DFT results

compound & system & functional & remark & ¹H Fermi contact hyperfine coupling [MHz] & ¹H HFCC (smallest-magnitude principal component) [MHz] & second-strongest principal hyperfine coupling to the hydrogen-1 nucleus [MHz] & largest-magnitude principal value of the ¹H hyperfine tensor [MHz] \\
\hline
amorphous In-Ga-Zn oxide (In:Ga:Zn = 5:1:6) & H atom (neighbours Zn at 1.70 Å (which has 4 O), In at 2.28 Å (4 O); nearest O at 2.39 and 2.46 Å) with the most spin in its sphere at interstitial H (charge 0; as H on metal; nearest metals Zn at 1.7 Å, In at 2.3 Å, In at 2.5 Å, In at 3.1 Å and Zn at 3.2 Å) & DFT (r2SCAN) & a learned potential made the glass; the structure isn't a minimum in HSE06; this form is never the stable one in HSE06 & 754 & 752 & 753 & 756 \\
reduced-density amorphous InGaZnO$_4$ (ρ = 5.53 g cm⁻³) & H atom (neighbours Ga at 1.55 Å (which has 3 O); nearest O at 2.73 and 2.74 Å) at an O vacancy holding one H (charge 0; as H on metal; the missing O was bonded to 2 In and 1 Ga; nearest metals Ga at 1.7 Å, In at 2.6 Å, Ga at 2.9 Å, Zn at 3.2 Å and Ga at 3.5 Å) & LAK on r2SCAN geometries & not checked against measurements; a learned potential made the glass; it may ionize in a larger cell; this form is never the stable one in HSE06 & 13.6 & 12.5 & 13.3 & 14.9 \\